Calculated properties

At the PBEsol level, tetragonal Co₂PtNi (P4/mmm) (-2.4% biaxial strain in the (001) plane) shows an out-of-plane strain ε⊥ for the (001) orientation of 2.532 %.

According to PBEsol, anti-ThCr2Si2-type Gd₂BiO₂ (-2% biaxial strain in the (001) plane) has an out-of-plane strain ε⊥ for the (001) orientation of 1.392 %.

At the r2SCAN level, tetragonal ZrTi₇Au₂Ag₂ (I4mm) (+0.75% biaxial strain in the (001) plane) shows an out-of-plane strain ε⊥ for the (001) orientation of -1.045 %.

At the r2SCAN level, tetragonal W₃Mo₃Pt₂ (P4̄m2) (+2.4% biaxial strain in the (001) plane) shows an out-of-plane strain ε⊥ for the (001) orientation of -3.044 %.

According to r2SCAN, Sr3Sc2O7 (I4/mmm) (+1.5% biaxial strain in the (001) plane) has an out-of-plane strain ε⊥ for the (001) orientation of -0.833 %.

According to r2SCAN, tetragonal Ag₂CoSnS₄ (I4̄) (+0.5% biaxial strain in the (001) plane) has an out-of-plane strain ε⊥ for the (001) orientation of -0.731 %.

At the PBEsol level, tetragonal MnPdNiGa (I4̄m2) (-1% biaxial strain in the (001) plane) shows an out-of-plane strain ε⊥ for the (001) orientation of 1.192 %.

At the r2SCAN level, tetragonal BaPdSiGe₂ (I4mm) (+2.25% biaxial strain in the (001) plane) shows an out-of-plane strain ε⊥ for the (001) orientation of -1.761 %.

According to PBEsol, RbZn4As3 (P4/mmm) (-0.5% biaxial strain in the (001) plane) has an out-of-plane strain ε⊥ for the (001) orientation of 0.355 %.

At the HSE06 level, tetragonal Ba₂OTe (P4/nmm) (-2% biaxial strain in the (001) plane) shows an out-of-plane strain ε⊥ for the (001) orientation of 0.843 %.

According to PBEsol, EuSrTi2O6 (I-42m) (-1.5% biaxial strain in the (001) plane) has an out-of-plane strain ε⊥ for the (001) orientation of 1.141 %.

At the r2SCAN level, La2Sb (I4/mmm) (+1.2% biaxial strain in the (001) plane) shows an out-of-plane strain ε⊥ for the (001) orientation of -0.714 %.

According to r2SCAN, tetragonal La₅CoSn (P4/mmm) (-3.6% biaxial strain in the (001) plane) has an out-of-plane strain ε⊥ for the (001) orientation of 4.417 %.

At the r2SCAN level, tetragonal AgAlGeO₄ (I4̄) (-2.4% biaxial strain in the (001) plane) shows an out-of-plane strain ε⊥ for the (001) orientation of 3.498 %.

At the r2SCAN level, Pt5NiPdSi2 (I-4m2) (+1% biaxial strain in the (001) plane) shows an out-of-plane strain ε⊥ for the (001) orientation of -1.442 %.

At the r2SCAN level, tetragonal TiRh₄Zn₂Ge (P4/mmm) (+1% biaxial strain in the (001) plane) shows an out-of-plane strain ε⊥ for the (001) orientation of -1.285 %.